Compound & Symmetry & System & Theory & Remark & Result \\
\hline
rock-salt hafnium carbide & - & Hf-site Bi, 1 in 16 & DFT (r2SCAN) & - & lattice constant a 4.672 Å; mean distance from the doped site to its 6 nearest neighbours 2.428 Å; change in volume per atom 2.025 % \\
Zr$_{2}$Ti$_{4}$CrN$_{7}$ & I4/mmm & Ti-site Mn (site 1 of 2), 12.5% Mn & DFT (r2SCAN) & not the ground state & lattice constant a 3.086 Å; lattice constant c 30.38 Å; mean distance from the doped site to its 6 nearest neighbours 2.195 Å; change in volume per atom 0.162 % \\
TiNi$_{2}$ZnAl$_{4}$ & I4/mmm & Ti-site Sc, 1 in 4 & DFT (r2SCAN) & - & lattice constant a 3.935 Å; lattice constant c 14.20 Å; mean distance from the doped site to its 12 nearest neighbours 2.844 Å; change in volume per atom 1.615 % \\
MgLa$_{2}$Al & P4/mmm & - & DFT (r2SCAN) & - & lattice constant a 3.838 Å; lattice constant c 8.051 Å \\
CaYAgS$_{3}$ & C2/m & - & DFT (r2SCAN) & - & lattice constant a 17.18 Å; lattice constant b 3.880 Å; lattice constant c 8.195 Å \\
TiSn4S5Se5 & - & Bi substituting for S (site 1 of 5) in a sheet, 1 in 10 & DFT (r2SCAN) & - & lattice constant a 3.719 Å; lattice constant b 16.56 Å; height between the outermost atoms 4.007 Å; mean distance from the doped site to its 3 nearest neighbours 2.723 Å; change in area per atom 2.175 % \\
NaBeP & P$\bar{6}$m2 & - & DFT (r2SCAN) & - & lattice constant a 3.664 Å; lattice constant c 4.457 Å \\
Sc$_{6}$IrSb$_{2}$ & P31m & - & DFT (r2SCAN) & - & lattice constant a 7.677 Å; lattice constant c 3.942 Å \\